HSE12 run on SrGaAlSe4 in P4/nbm, (101) surface, 12.0 Å film finished: electron affinity χ = 3.40 eV
SG4 run on S2Se4Sn2Ta in C2/m, nanosheet, 1L (remark: doubtful: it includes the strain energy of another functional's geometry) finished: E_form = -0.50 eV atom⁻¹
HSE06 run on SiTe3Y, neutral Y vacancy in a sheet, 40-atom supercell, referenced to the pure elements (remark: doubtful: it includes the strain energy of another functional's geometry) finished: E_f = 7.46 eV
BEEF-vdW run on CdSTe3Zn3 in Amm2 finished: bulk modulus B = 42 GPa
PBEsol run on L12 FeNi3, substitutional Au impurity at the Ni site, 1-in-24 replacement finished: electronic density of states near the Fermi level (within about 0.4 eV) = 0.903 states/eV per atom, DOS spin polarization near EF = -61.90 %, total spin moment ms of the cell = 37.11 μ_B, highest spin magnetic moment among all atomic sites = 2.889 μ_B
r2SCAN+rVV10 run on Ag2Cl6Hf in P-31m finished: E_form = -1.50 eV atom⁻¹
LDA run on La5AgSn2 in I4/mmm, neutral La-on-Ag antisite, 32-atom cell, from the pure elements (remark: doubtful: it includes the strain energy of another functional's geometry) finished: E_f = -0.81 eV
PBEsol run on HfSe8TiV2, neutral Se vacancy (next to 2 Hf and 1 V) in a sheet, 36-atom supercell (remark: doubtful) finished: thickness t measured between outermost atomic centres = 3.425 angstrom, mean outward displacement of first-shell atoms from the defect site = 0.333 angstrom, largest atomic shift in the host crystal = 0.437 angstrom